At the r²SCAN level, Co<sub>2</sub>CaAs<sub>2</sub> (space group I4/mmm, No. 139) shows a formation energy of -0.6 eV/atom.